Simulation summary

formula & system & functional & remark & Ge-F distance at the transition state (a bond that the reaction forms) [Å] & O-H distance at the transition state (a bond that the reaction forms) [Å] & Si-H distance at the transition state (a bond that the reaction forms) [Å] & F-H distance at the transition state (a bond that the reaction breaks) [Å] & O-H distance at the transition state (a bond that the reaction breaks) [Å] & Ge-Si distance at the transition state (a bond that the reaction breaks) [Å] \\
\hline
H-Si(111) surface with each top Si atom singly terminated & etch step (*Si)GeH2(OH) + HF(g) + H2O(g) → *SiH + GeH2F(OH)(g) + H2O(g) (HF breaking the last Ge-Si back bond, with H2O as the proton's relay), lateral cell size: 1.15 nm² & r2SCAN+rVV10 & the reference surface relaxed to a lower form; the saddle covers only part of the step & 1.83 & 1.05 & 2.80 & 1.38 & 0.99 & 3.37 \\